We ran r2SCAN on interstitial He (He_i) in rhombohedral Pd3Al4 (R-3m) and found that its change of the cell's net moment with one He atom added is 0.00 μB.

We ran r2SCAN+U+rVV10 on tetragonal CuSiO3 (copper metasilicate) (P4/m) and found that its energy of formation is -2.1 eV/atom.

We ran r2SCAN (on a learned potential's structures, which DFT didn't relax again where its forces were small, with any size correction from that potential's own relaxations) on pyrochlore Pb2Gd2O7 (ion: Cu, by: interstitial, directions: 1) and found that its migration barrier for interstitial Cu along the easiest path is 1.57 eV.

We ran r2SCAN on orthorhombic Ir3CuSn4 (Pmn2_1) and found that its density is 11.94 g/cm³, its energy above competing phases is 39 meV/atom, its cohesive energy is 4.99 eV/atom and its states at Fermi level is 0.46 per eV per atom.